Simulation summary

crystal	symmetry	case	theory	remark	result	measured
HfTiO4	Cm	N substituting for O (next to 1 Hf and 2 Ti), 12.5% N	rSCAN	-	net spin magnetization integrated over the cell 1 Bohr magnetons; max. atomic spin moment m_s 0.572 Bohr magnetons	-
trigonal AlGa3N2P2	P3m1, No. 156	-	WC	-	density of states N(E) averaged over approximately E_F ± 0.4 eV 0.078 states/eV per atom	-
Mg2HgZnO4	P4/mmm	neutral O vacancy (next to 2 Hg and 4 Mg), 32-atom cell	DFT (r2SCAN)	-	mean outward displacement of first-shell atoms from the defect site -0.127 Å; maximum atomic displacement in the host lattice 0.865 Å	-
pyrite-type gold diantimonide	-	-	DFT (r2SCAN)	-	a 6.731 Å	a = 6.647 Å (pyrite type)
tetragonal SiGe5N8	I-4, No. 82	-	r²SCAN+rVV10	-	electron band mass 0.26 m₀	-
zinc-blende cadmium(II) telluride	-	(110) slab, 9.1 Å film	revPBE+D3	-	CBM depth below vacuum 3.45 eV	CdTe (cubic, F-43m): electron affinity 4.28 eV
rhombohedral PbSnI6	R3, No. 146	-	r²SCAN+rVV10	doubtful: it includes the strain energy of another functional's geometry	formation energy per atom -0.79 eV per atom	-
rutile-type iridium dioxide	-	(110) slab, 6.4 Å film	DFT (PBE)	-	⟨d_NN⟩ 1.971 Å; slab thickness between the outermost nuclei 5.718 Å; minimum distance between any two atoms 1.947 Å	-
Li2HfO3	C2/m	-	rVV10	doubtful: it includes the strain energy of another functional's geometry	formation energy per atom -2.99 eV per atom	Li2HfO3 (monoclinic, C2/c): formation enthalpy -1774 kJ/mol (298 K)
orthorhombic YCoNi4	Cmmm, No. 65	-	DFT (PBEsol)	-	formation energy per atom -0.26 eV per atom	-
trigonal Ga6PAs5	P3m1, No. 156	neutral vacant arsenic site (VAs) (site 1 of 5), 36-atom cell, from the pure elements	PBE+D3(BJ)	doubtful: it includes the strain energy of another functional's geometry	formation energy 2.88 eV	-
trigonal TaMo3N4	P-3m1, No. 164	(10-10) slab, 12.3 Å film	PET-OMAD-S (machine-learned potential)	-	surface energy per unit area 1.92 J/m^2	-
monoclinic SrHfCd4Sb4	P2/m, No. 10	-	LAK	-	density of states N(E) averaged over approximately E_F ± 0.4 eV 0.309 states/eV per atom	-
orthorhombic Si3C2Ge	Imm2, No. 44	(100) slab, 8.1 Å film	DFT (PBE)	-	ionization potential (IP) 5.14 eV	-
monoclinic Li2Ga2Se3S	Cm, No. 8	-	PET-OMAD-S (machine-learned potential)	-	V/N 22.0 Å³/atom	-
tetragonal SrCu2Sb2	P4/nmm, No. 129	(100) slab, 4.5 Å film	r²SCAN+D4	-	work function 3.93 eV	-
hexagonal VNiSi	P-62m, No. 189	antimony incorporated on the silicon sublattice (Sb_Si) (next to 6 Ni and 3 V), 16.7% Sb	DFT (PBE)	not the ground state	density of states N(E) averaged over approximately E_F ± 0.4 eV 0.938 states/eV per atom; near-E_F spin polarization 16.86 %; net spin magnetization integrated over the cell 4.67 Bohr magnetons; max. atomic spin moment m_s 0.696 Bohr magnetons	-
CdI2-type platinum(IV) selenide	-	sheet, 3 layers	DFT (r2SCAN)	-	CBM depth below vacuum 4.79 eV	-
hexagonal MoSeTe	P63mc, No. 186	sheet, 1 layer	HSEsol	-	calculated minimum direct band gap 1.927 eV	-
monoclinic Ga2Al2SiO8	C2/m, No. 12	neutral vacant aluminum site (VAl), 26-atom cell, from the pure elements	SevenNet-l3i5 (machine-learned potential)	-	formation energy 12.03 eV	-
P-gold monobromide	-	sheet, 4 layers	r²SCAN+D3(BJ)	-	calculated bandgap 1.92 eV	-
rhombohedral B2NP	R3m, No. 160	neutral interstitial hydrogen atom (H_i), 28-atom cell	DFT (LDA)	-	maximum atomic displacement in the host lattice 0.610 Å	-
thortveitite-type indium digermanate	C2/m, No. 12	-	DFT (PBEsol)	-	formation energy per atom -1.72 eV per atom	-
hexagonal WMoSe2Te2	P-6m2, No. 187	bismuth incorporated on the tellurium sublattice (BiTe), under +1.2% of biaxial strain in the (0001) plane, 12.5% Bi	PBE+D3(BJ)	-	a 3.416 Å; cell length c 13.33 Å; average nearest-neighbor distance at the 3-coordinate dopant site 2.873 Å; volumetric strain based on volume per atom 0.790 %	-
trigonal HfWC	P3m1, No. 156	(11-20) slab, 4.6 Å film	DFT (PBEsol)	-	work function 3.58 eV	-
cubic Au (gold)	Fm-3m, No. 225	iron substitutional (FeAu), 1 in 27	MS2	doubtful	density of states N(E) averaged over approximately E_F ± 0.4 eV 0.352 states/eV per atom	-
tetragonal CdMg2O3	I-4m2, No. 119	-	HSE06@PBE	-	calculated largest gap near E_F 2.874 eV; calculated HOMO-LUMO gap 2.874 eV	-
rhombohedral HfSn3S8	R-3m, No. 166	phosphorus incorporated on the sulfur sublattice (PS) (next to 3 Sn), 1 in 32	DFT (r2SCAN)	-	net spin magnetization integrated over the cell 1 Bohr magnetons; max. atomic spin moment m_s 0.394 Bohr magnetons	-
trigonal HfTi4Se10	P-3m1, No. 164	tantalum incorporated on the titanium sublattice (TaTi) (site 2 of 2), 1 in 12	PET-OMat-S (machine-learned potential)	doubtful: it includes the strain energy of another functional's geometry	substitution energy 0.84 eV	-
trigonal Ga2NAs	P3m1, No. 156	(11-20) slab, 7.3 Å film	PBE+D3(BJ)	doubtful: it includes the strain energy of another functional's geometry	surface energy per unit area 0.46 J/m^2	-
CrB-type CaSi	Cmcm	(001) surface, 9.7 Å film	DFT (PBEsol)	-	work function 3.44 eV	-
Ag2F	P-3m1	B substituting for F, 1 in 9	SevenNet-0 (machine-learned potential)	-	substitution energy 5.00 eV	-